Calculated properties

We ran PBEsol ΔSCF on r2SCAN+rVV10 geometries on a C atom (in C10H23MoN3; bonded to 3 H and C; one of 6 alike) of the adsorbed product of the step O-Mo(NtBu)2(NMe2)* + O → O-Mo(NtBu)2(NMeCH2)* + OH (earlier: Mo(NtBu)2(NMe2)2 binds at O-H and loses NMe2 as HNMe2) on α-cristobalite SiO2(101) surface with 4.9 single silanol groups per nm² (surface coverage 0.61 nm⁻²) (remark: not checked against measurements; the product may have lower forms) and found that its core-level C 1s binding-energy shift (relative to C bonded to 3 H and C in gaseous Mo(NtBu)2(NMe2)2) is 0.02 eV.